DFT results

Task: estimate the HSE06 result for an O vacancy near the interface of SiO2 on 4H-SiC(11-20) (0.6 Å into the amorphous SiO2 from interface 1) (remark: one site in one model; this method missed its lab check).
Answer: thermodynamic transition level ε(+2/+1) relative to the 4H-SiC valence band maximum 0.00 eV and thermodynamic transition level ε(+1/0) relative to the 4H-SiC valence band maximum 0.13 eV

Q: What does harmonic transition-state theory on r2SCAN+rVV10//rev-vdW-DF2 give for the reaction Rh(CO)4* → Rh(CO)3* + CO* on Rh(111) (remark: the same calculation in rev-vdW-DF2 missed its lab check on barriers; no saddle, as the path falls straight to the products; the slab's lower magnetic state isn't used)?
A: The log10 of the reverse rate constant in s⁻¹ at 300 °C, per site at unit coverages is 6.9.